Computed values

ordered ZnSe$_{0.5}$S$_{0.5}$ in P$\bar{4}$m2 was studied in r2SCAN, where its hole mass (in the ab plane) equals 0.63 m_e and its hole mass (along c) equals 0.74 m_e. ThFeAsN in P4/nmm was studied in r2SCAN, where its hole mass (in the ab plane) equals 0.45 m_e and its hole mass (along c) equals 14 m_e. Within r2SCAN+rVV10, TlAsO$_{2}$ in Cc is found to have a hole mass (at 29° from the normal to the ab plane) of 2.4 m_e, a hole mass (at 11° from [10−1]) of 3.2 m_e and a hole mass (along b) of 3.3 m_e. Within r2SCAN, K$_{3}$Na(NO$_{3}$)$_{2}$ in P$\bar{3}$m1 is found to have a hole mass (in the ab plane) of 9.5 m_e and a hole mass (along c) of 44 m_e. Within r2SCAN+rVV10, Rb$_{2}$TiVS$_{4}$ in Fddd is found to have a hole mass (along a) of 0.85 m_e, a hole mass (along c) of 15 m_e and a hole mass (along b) of 22 m_e. C10H4Cl2N2S in P-1 was studied in r2SCAN+rVV10, where its hole mass (at 11° from b) equals 0.93 m_e, its hole mass (at 9° from a) equals 2.1 m_e and its hole mass (normal to the ab plane) equals 42 m_e. Within r2SCAN+rVV10, Li$_{4}$Y$_{3}$NpTe$_{8}$ in R$\bar{3}$m is found to have a hole mass (in the ab plane) of 0.41 m_e and a hole mass (along c) of 8.3 m_e. Within r2SCAN, CuPO$_{3}$ in C2/m is found to have a hole mass (along b) of 3.1 m_e and a hole mass (at 9° from [10−1]) of 22 m_e. Rb3Sr2Te6U in No. 12 was studied in r2SCAN+rVV10, where its hole mass (at 6° from the normal to the bc plane) equals 2.7 m_e, its hole mass (along b) equals 3.1 m_e and its hole mass (at 6° from c) equals 12 m_e. C2H5O3Re in P21/c was studied in r2SCAN+rVV10, where its hole mass (at 10° from [10−1]) equals 5.9 m_e, its hole mass (along b) equals 16 m_e and its hole mass (at 30° from the normal to the bc plane) equals 42 m_e. Within r2SCAN+U, Bi$_{3}$V$_{16}$O$_{32}$ in P1 is found to have a hole mass (at 3° from [1−10]) of 10 m_e, a hole mass (at 10° from [111]) of 15 m_e and a hole mass (at 9° from [11−1]) of 31 m_e. C$_{4}$H$_{4}$CuN$_{2}$O$_{4}$Re in P2$_{1}$/c was studied in r2SCAN+rVV10, where its hole mass (at 15° from the normal to the bc plane) equals 2.7 m_e, its hole mass (at 15° from c) equals 12 m_e and its hole mass (along b) equals 49 m_e.